[PBEsol] Ca2Pd6Si in R-3m, Ge substituting for Si, 1 in 4: ΔE_sub = 0.8 eV
[WC] Hf₂Ti₂SnS₁₀, chlorine on the sulfur site (Cl_S) (next to 1 Sn and 2 Ti) in a sheet, 1 in 30 (remark: doubtful: it includes the strain energy of another functional's geometry): ΔE_sub = -1.1 eV
[rev-vdW-DF2] Ba₃ScZr₂O₉ in P3̄m1, no. 164, strontium on the barium site (Sr_Ba) (site 2 of 2), 1 in 6 (remark: doubtful: it includes the strain energy of another functional's geometry): ΔE_sub = 0.3 eV
[PBEsol] Sc₂ZrN₃ in P3̄m1, no. 164, titanium on the zirconium site (Ti_Zr), 1 in 4: ΔE_sub = 0.4 eV
[LDA] InGaZnO₄ in R3m, no. 160, niobium on the zinc site (Nb_Zn), 1 in 4 (remark: doubtful: it includes the strain energy of another functional's geometry): ΔE_sub = 1.0 eV
[SevenNet-l3i5 (machine-learned potential)] SrZnBiF in P4/nmm, no. 129, germanium on the bismuth site (Ge_Bi), 1 in 8: ΔE_sub = -0.7 eV
[LDA] InSb-IV in Cmcm, no. 63, yttrium on the indium site (Y_In) (site 1 of 2), 1 in 12 (remark: doubtful: it includes the strain energy of another functional's geometry): ΔE_sub = -1.9 eV
[r²SCAN] Al₄P₃As in P3m1, no. 156, antimony on the arsenic site (Sb_As), 1 in 4: ΔE_sub = 1.3 eV
[MACE-MPA-0 (machine-learned potential)] Pd₇ZnAs₂Te₂ in I4/mmm, no. 139, aluminum on the arsenic site (Al_As), 1 in 4: ΔE_sub = -0.1 eV
[PBEsol] ScZrIn in P6₃/mmc, no. 194, zinc on the indium site (Zn_In), 1 in 12: ΔE_sub = 0.6 eV
[PET-OMat-S (machine-learned potential)] Zr4PtAg in P4/mmm, Cu substituting for Pt, 1 in 4: ΔE_sub = 1.7 eV
[GAM] RbGaBr₆ in P1, no. 1, sulfur on the bromine site (S_Br) (site 3 of 6), 1 in 18 (remark: doubtful: it includes the strain energy of another functional's geometry): ΔE_sub = 2.3 eV